## ScLuB$_{2}$O$_{6}$ in R$\bar{3}$
HSE results
theoretical widest gap near the Fermi level: 6.513 eV
theoretical gap between filled and empty levels: 6.513 eV

## Zn2SiGeAs4 in I-4, neutral Si-on-Ge antisite, 40-atom cell, from the pure elements
PET-MAD-S 1.6+D3(BJ) (machine-learned potential) results
defect formation energy: -0.2 eV

## Bi6Sb2Se7S5, sheet
MACE-MPA-0 (machine-learned potential) results
energy of mixing from Bi3SbSe6 and Bi3SbS6 as such sheets: 2.168 meV/atom

## CuAu-type BiNa, (110) surface plane, 12.0 Å film
GGA-PBEsol results
mean distance to the nearest neighbour: 3.329 Å
distance between the film's outermost nuclei: 10.24 Å
shortest distance between two atoms: 3.246 Å

## Zn$_{2}$BeF$_{6}$ in C222
r²SCAN results
density: 2.528 g/cm³
mean distance to the nearest neighbour: 1.702 Å
lattice constant a: 5.800 Å
lattice constant b: 9.324 Å
lattice constant c: 6.165 Å
mean distance from Be to its 4 nearest neighbours: 1.548 Å

## In$_{2}$AlCu$_{3}$O$_{6}$ in C2/m, (010) surface plane, 9.5 Å film
GGA-PBEsol results
ionization potential: 4.2 eV

## montroydite (HgO) in Pnma, P replacing O, 1 in 16
rVV10 results
substitution energy: 2.0 eV

## CoFeCeGe$_{2}$ in I$\bar{4}$m2, (100) surface plane, 4.0 Å film
GGA-PBEsol results
remark: doubtful
theoretical band gap: 0.0 eV

## Cd$_{2}$BaSb$_{2}$ in P$\bar{3}$m1, (11$\bar{2}$0) surface plane, 7.3 Å film
GGA-PBE results
theoretical smallest direct gap: 0.443 eV

## Ga$_{3}$AsP$_{2}$ in Cmc2$_{1}$, (100) surface plane, 5.8 Å film
vdW-DF-cx results
theoretical band gap: 1.0 eV

## CaZn5B2N6 in I4/mmm
MACE-MPA-0 (machine-learned potential) results
remark: doubtful: the cell and its end members may not have kept one structure
energy of mixing from Ca3BN3 and Zn3BN3 in the P4/mmm structure: 61.44 meV/atom

## Ge$_{6}$SiC in P3m1
GGA-PBE results
lattice constant a: 3.857 Å
lattice constant c: 12.70 Å
density: 4.828 g/cm³
mean distance to the nearest neighbour: 2.289 Å
shortest distance between two atoms: 1.999 Å

## AuInSe2 in R3m, sheet, 2 layers
DFT-LDA results
remark: doubtful
work function: 4.8 eV

## WTa in Cmmm, (100) surface plane, 14.4 Å film
EAM (force field) results
surface energy: 2.6 J/m²

## Li2AuP in P63/mmc, Mg substituting for Au, 25% Mg
GGA-PBE results
density of states within about 0.4 eV of the Fermi level: 0.139 states/eV per atom

## ZrTiNTe$_{2}$ in R3m, ultrathin sheet, 1 layer
r²SCAN results
remark: doubtful
work function: 4.5 eV